{"formula": "amorphous SiO2 with 4.1 OH groups/nm²", "case": "C atom (in C12H33HfN4; bonded to 3 H and N; C-N 1.48 Å) of reacted Hf(NEtMe)4 (turned into C12H33HfN4 (with H from the slab, on O)), coverage 0.69 per nm²", "xc": "HSE06 ΔSCF on r2SCAN+rVV10 geometries", "remark": "not checked against measurements; one small patch, and a learned potential made the glass; the surface is metastable, as it has a lower form; other products may be lower", "core-level C 1s binding-energy shift (relative to C bonded to 3 H and N in gaseous Hf(NEtMe)4, a mean over 4 such atoms) [eV]": -0.12}
{"formula": "hydroxylated α-Al2O3(0001), with 15.3 bridging OH per nm²", "case": "C atom (in C5HF6O2, which has no bond to the surface; bonded to O and 2 C; one of 2 alike) of reacted hexafluoroacetylacetone (enol) (split into C5HF6O2 (with no bond to the surface) and H (on O)), coverage 0.73 per nm²", "xc": "PBEsol ΔSCF on r2SCAN+rVV10 geometries", "remark": "not checked against measurements; other products may be lower; less sure, as electrons probably drifted into a level that the hole pulls down", "core-level C 1s binding-energy shift (relative to C bonded to O and 2 C in gaseous Hhfac, a mean over 2 such atoms) [eV]": -2.79}